{"formula": "Ca2Zn(BO3)2", "sg": "C2/m", "xc": "r2SCAN", "valence-band separation E_v1 − E_v2 [eV]": 0.07}
{"formula": "NaLaSn2Se4", "sg": "P2/m", "xc": "r2SCAN+rVV10", "valence-band separation E_v1 − E_v2 [eV]": 0.68}